Calculated properties

* monoclinic HfO2, Tc on Hf's site, net spin 3 μB at charge 0 and 2 μB at charge -1: HSE06 (remark: the host also self-traps holes; such energies were too low in their lab check) vertical emission energy for radiative capture of a hole by the defect in charge state -1 3.05 eV, vertical valence-band-to-defect transition energy, initial charge 0 4.75 eV